rev-vdW-DF2 run on the reaction 2 MoF5(g) + 10/3 (CH3)2NNH2(g) → Mo2N(s) + 10/3 CH3NCH2(g) + 7/6 N2(g) + 10 HF(g) (remark: this method missed its lab check, putting depositions too far uphill) finished: electronic reaction energy = 1.96 eV, reaction free energy with each gas at 1 bar (200 °C) = -4.72 eV, reaction free energy with each gas at 1 bar (300 °C) = -5.96 eV, reaction free energy with each gas at 1 bar (400 °C) = -7.22 eV